Calculated properties

compound, symmetry, system, theory, remark, result, observed
LaZn, "Pm-3m, cubic", keeping the YZn lattice, DFT-PBEsol, -, density of states within about 0.2 eV of the Fermi level 0.892 states/eV per atom; mean Fermi velocity 5.175 10⁵ m/s; shear modulus (Hill average) 28.22 GPa; Young's modulus (Hill average) 76.56 GPa; elastic constant C11 101.4 GPa; elastic constant C12 82.55 GPa, -
Ag₆GaBi, "Pmm2, orthorhombic", -, DFT-PBE, -, density of states within about 0.2 eV of the Fermi level 0.303 states/eV per atom, -
Mn3Ga, Pm-3n, -, DFT (r2SCAN), -, density of states within about 0.2 eV of the Fermi level 0.424 states/eV per atom; spin polarisation near the Fermi level -12.00 %; largest spin moment on one atom 3.766 μB, "Mn3Ga (D0_22, I4/mmm): ordered moment 3.29 μB (for Mn, 2b site, total magnitude, tilted 21 deg from c-axis, neutron diffraction)"
Hf₂CO₂, "I4/mmm, tetragonal", -, DFT (r2SCAN), doubtful, density of states within about 0.2 eV of the Fermi level 0.043 states/eV per atom, -
Fe₂Co₂N, "P4/mmm, tetragonal", under 5 GPa, vdW-DF-C09, -, density of states within about 0.2 eV of the Fermi level 0.942 states/eV per atom; spin polarisation near the Fermi level -31.53 %; largest spin moment on one atom 2.256 μB, -
half-Heusler IrMnSb, -, -, TPSS, -, density of states within about 0.2 eV of the Fermi level 0.487 states/eV per atom; mean Fermi velocity 4.249 10⁵ m/s; spin polarisation near the Fermi level 45.84 %; largest spin moment on one atom 3.266 μB, -
Co₂Al, "P-3m1, trigonal", -, DFT (r2SCAN), -, density of states within about 0.2 eV of the Fermi level 0.508 states/eV per atom; spin polarisation near the Fermi level -33.94 %; largest spin moment on one atom 2.239 μB, -
Ag₃Sn, "Pm-3m, cubic", -, WC, -, density of states within about 0.2 eV of the Fermi level 0.295 states/eV per atom; mean Fermi velocity 11.71 10⁵ m/s, -
TiAl, P-6m2, -, DFT-PBE, -, density of states within about 0.2 eV of the Fermi level 1.285 states/eV per atom; mean Fermi velocity 2.894 10⁵ m/s; shear modulus (Hill average) 36.05 GPa; Young's modulus (Hill average) 97.12 GPa; elastic constant C11 129.2 GPa; elastic constant C12 103.9 GPa, "TiAl (P4/mmm): Young's modulus 176 GPa (polycrystal, 298 K, stoichiometric binary); TiAl (γ, P4/mmm): shear modulus 75.7 GPa (298 K)"
PbCuH4, P4/mmm, on the lattice of PbCdH4, DFT-PBE, -, density of states within about 0.2 eV of the Fermi level 0.322 states/eV per atom, -
CeZr, "R-3m, rhombohedral", +1.5% equibiaxial strain in (0001), DFT-PBE, -, "density of states within about 0.2 eV of the Fermi level 2.611 states/eV per atom; mean Fermi velocity 2.408 10⁵ m/s; energy relative to the unstrained cell 3.410 meV/atom; mean in-plane stress, positive in tension 1.676 GPa", -
Ca3In, Fm-3m, +2% biaxial strain in the (001) plane, DFT-PBEsol, -, "density of states within about 0.2 eV of the Fermi level 0.708 states/eV per atom; mean Fermi velocity 3.997 10⁵ m/s; energy relative to the unstrained cell 2.121 meV/atom; mean in-plane stress, positive in tension 0.585 GPa", -
SnCd₂ZnO₄, "P3m1, trigonal", -, PBE+D3(BJ), -, density of states within about 0.2 eV of the Fermi level 0.130 states/eV per atom, -
Li₄PdCdAl₂, "R3m, rhombohedral", -, DFT-PBE, -, density of states within about 0.2 eV of the Fermi level 0.335 states/eV per atom, -
ordered In₀.₂₅Ga₀.₇₅As₀.₅Sb₀.₅, "Pm, monoclinic", "[001], [010] shear strain component = +3.38%", DFT-PBE, doubtful, density of states within about 0.2 eV of the Fermi level 0.069 states/eV per atom, -
B2 AuZn, "Pm-3m, cubic", under 12 GPa, DFT-PBEsol, -, density of states within about 0.2 eV of the Fermi level 0.224 states/eV per atom; mean Fermi velocity 14.87 10⁵ m/s; melting point 1236 K, AuZn (Pm-3m) at ambient pressure: melting point 744 °C
SbB₃N₄, "P-6m2, hexagonal", -, DFT-PBEsol, -, density of states within about 0.2 eV of the Fermi level 0.291 states/eV per atom, -
Hg₂AsBr, "R3m, rhombohedral", -, r2SCAN+rVV10, -, density of states within about 0.2 eV of the Fermi level 0.129 states/eV per atom, -
CoPt2Ni2Si4, P3m1, +0.5% uniaxial strain along [0001], DFT-PBE, -, "density of states within about 0.2 eV of the Fermi level 0.491 states/eV per atom; energy relative to the unstrained cell 0.126 meV/atom; uniaxial stress, positive in tension 0.596 GPa", -
ZrVN₂, "P-3m1, trigonal", -3% equibiaxial strain in (0001), DFT (r2SCAN), -, density of states within about 0.2 eV of the Fermi level 0.588 states/eV per atom; mean Fermi velocity 3.664 10⁵ m/s, -
ordered CdSe₀.₅Te₀.₅, "R-3m, rhombohedral", -, DFT-PBE, -, density of states within about 0.2 eV of the Fermi level 0.320 states/eV per atom; mean Fermi velocity 4.354 10⁵ m/s, -
1T-TiSe₂, -, +1% equibiaxial strain in (0001), PBE+D3(BJ), -, "density of states within about 0.2 eV of the Fermi level 0.307 states/eV per atom; mean Fermi velocity 3.972 10⁵ m/s; energy relative to the unstrained cell 1.412 meV/atom; mean in-plane stress, positive in tension 1.305 GPa", -
Zr₂Nb₂WRe, "C2/m, monoclinic", -, DFT (r2SCAN), -, density of states within about 0.2 eV of the Fermi level 0.579 states/eV per atom, -
PdTa2S2Se4, C2/m, -, DFT (LDA), -, density of states within about 0.2 eV of the Fermi level 0.196 states/eV per atom, -
ZrMoSeTe₃, "P3m1, trigonal", -, rSCAN, -, density of states within about 0.2 eV of the Fermi level 0.227 states/eV per atom, -
Ta₂HfN₃, "P-6, hexagonal", -, SCAN, -, density of states within about 0.2 eV of the Fermi level 0.217 states/eV per atom, -
Zr₂TaNb₂N₅, "Imm2, orthorhombic", -, DFT (r2SCAN), -, density of states within about 0.2 eV of the Fermi level 0.378 states/eV per atom, -
Sr₂HfNbO₆, "I4/m, tetragonal", -, revTPSS, -, density of states within about 0.2 eV of the Fermi level 0.240 states/eV per atom, -
Re₃N, "P-6m2, hexagonal", +1% equibiaxial strain in (11-20), DFT-PBEsol, "doubtful: the k-mesh, or the interpolation on it, may be too coarse", density of states within about 0.2 eV of the Fermi level 0.450 states/eV per atom; mean Fermi velocity 5.928 10⁵ m/s, -
CrMoC₂, "Pmm2, orthorhombic", -, DFT-PBEsol, -, density of states within about 0.2 eV of the Fermi level 0.284 states/eV per atom; mean Fermi velocity 4.030 10⁵ m/s, -
beta-MoB, Cmcm, -, DFT (LDA), -, density of states within about 0.2 eV of the Fermi level 0.459 states/eV per atom; mean Fermi velocity 5.773 10⁵ m/s, -
Cs2AuBiI6, P4/mmm, -, DFT (r2SCAN), doubtful, density of states within about 0.2 eV of the Fermi level 0.140 states/eV per atom, -